| formula | system | functional | remark | segregation energy from its most stable site in bulk Cu (negative if bound) (most stable site) [eV] |
|---|---|---|---|---|
| Ti at the symmetric Σ9 (221)[11̄0] tilt GB in Cu (fcc) | areal solute density 1.3 atoms/nm² | r²SCAN | this method missed its lab check | -0.23 |